Task: estimate the LDA result for a (0001)-oriented ilmenite-type NbLiO3 surface [R-3, #148] (18.9 Å thick film).
Answer: E_vac − E_CBM 3.1 eV
In experiments on NbLiO3 (R3c), the electron affinity is 1.5 eV.

Task: estimate the LDA result for the (010) surface of MgZnO2 [Pmc21] (11.2 Å film).
Answer: E_vac − E_CBM 3.5 eV

Task: estimate the PBE result for a 2D slab of BiSbSeTe2 (remark: doubtful).
Answer: E_vac − E_CBM 3.3 eV

Task: estimate the MS2 result for a (1 1 0)-oriented chalcopyrite CdGeAs2 surface (4.2 Å thick film).
Answer: E_vac − E_CBM 4.3 eV

Q: What does r2SCAN give for a (11-20)-oriented high-pressure rhombohedral KO3Cl surface (5.7 Å thick film) (remark: doubtful)?
A: The E_vac − E_CBM is 0.7 eV.

Q: What does LDA give for a 2D slab of Al2TeSe [R3m, #160] (3 monolayers) (remark: doubtful)?
A: The E_vac − E_CBM is 4.1 eV.

Task: estimate the HSE03 result for the (11-20) facet of scandium gallium aluminum nitride ScGaAlN3 [P3m1, #156] (6.4 Å thick film).
Answer: E_vac − E_CBM 2.4 eV

Task: estimate the HSE06@PBE result for a film with its surfaces parallel to the (010) planes of cadmium mercury zinc telluride CdHgZnTe3 (~9 Å thick ({100} of the parent tetragonal lattice), outermost Te replaced by Se).
Answer: E_vac − E_CBM 4.4 eV

Task: estimate the PBE result for a (1 1 0)-oriented Si3C2Ge surface [C2221, #20] (13.6 Å thick film).
Answer: E_vac − E_CBM 4.2 eV

Q: What does LDA give for the (010) surface of K2Au2GeSe4 [Fddd] (7.0 Å film)?
A: The E_vac − E_CBM is 3.4 eV.

Task: estimate the PBEsol result for the (0 1 0) facet of gallium aluminum phosphide GaAl2P3 [Imm2, #44] (5.8 Å thick film).
Answer: E_vac − E_CBM 5.1 eV

Task: estimate the PBEsol result for a (1 1 0)-oriented zinc-blende CdSe surface (6.6 Å thick film).
Answer: E_vac − E_CBM 4.3 eV
As measured, CdSe (wurtzite, P63mc) has an electron affinity of 4.95 eV (300 K).